Simulation summary

According to PBE0@PBE, the (110) surface of Pb2SeS (P4/mmm) (12.2 Å film) has an electron affinity χ of 2.9 eV.
As measured, Cu2O (Pn-3m) has an electron affinity of 3.1 eV (approximate value). According to PBE, the (111) surface of cubic Cu2O (Pn-3m, #224) (7.5 Å film) has an electron affinity χ of 4.3 eV.